First-principles data

Crystal; Case; Theory; Remark; Result
adsorbate-free cubic-phase TaN(100) with structural distortion; "Cl atom (bonded to Al, and to Ta of the surface; one of 2 alike) of intact adsorbed AlCl3, coverage 0.65 × 10¹⁴ cm⁻²"; RPBE ΔSCF on r²SCAN+rVV10 geometries; "not checked against measurements; the thin slab distorts; the surface is metastable, as it has a lower form; the slab is probably too thin, so it may be 0.4 eV off"; core-level Cl 2p3/2 binding-energy shift (relative to Cl bonded to Al in gaseous AlCl3, after adding the adsorbate-free surface's work function) -2.69 eV
bare Ir(111); "Cl atom (in Cl5W; bonded to W, and to Ir of the surface; one of 4 alike) of reacted WCl6 (split into Cl5W (on Ir) and Cl (on Ir)), coverage 0.98 per nm²"; RPBE ΔSCF on r²SCAN+rVV10 geometries; "not checked against measurements; other products may be lower"; core-level Cl 2p3/2 binding-energy shift (relative to Cl bonded to W in gaseous WCl6, after adding the adsorbate-free surface's work function) -1.91 eV